With r²SCAN+rVV10, we obtain for a loss peak (mostly the antisymmetric C-H stretch of CH3 bonded to C) in the infrared difference spectrum (after less before, reacting groups only, field normal to the surface, 20 cm-1 line width) of the step Et* + H* → C2H6 (earlier: C2H6 dissociates at a bond to H) on Ru(0001) (clean) (1.0 nm² surface cell) (remark: not checked against measurements; the product may have lower forms) a per-cell reduction in infrared intensity IIR, from peak height as a single-line equivalent of 3.2 km/mol.
With r²SCAN+rVV10, we obtain for a loss peak (mostly the umbrella of CH3 bonded to Si) in the infrared difference spectrum (after less before, reacting groups only, field normal to the surface, 20 cm-1 line width) of the step O-SiMe3* + BCl3 → O-BCl2* + SiMe3Cl (earlier: SiMe3(NMe2) binds at O-H and loses NMe2 as HNMe2) on SiO2(101) (α-cristobalite, 4.9 single silanols/nm²) (1.6 nm² surface cell) (remark: not checked against measurements; the product may have lower forms) a per-cell reduction in infrared intensity IIR, from peak height as a single-line equivalent of 16 km/mol.
With r²SCAN+rVV10, we obtain for a loss peak (mostly the Ge-H stretch of GeH bonded to three Ge) in the infrared difference spectrum (after less before, reacting groups only, field normal to the surface, 20 cm-1 line width) of the step Ge-H* + MoO2Cl2 → Ge-MoO2Cl* + HCl on H-terminated Ge(111) (one H per surface Ge atom) (1.2 nm² surface cell) (remark: not checked against measurements; the product may have lower forms) a per-cell reduction in infrared intensity IIR, from peak height as a single-line equivalent of 130 km/mol.